Computed values

1. Li16O48PTa15 (No. 8): r²SCANh heat of formation -2.8 eV per atom
2. Ge2HN3 (No. 36): DD-RSH-CAM with spin-orbit coupling calculated E_gap 5.5 eV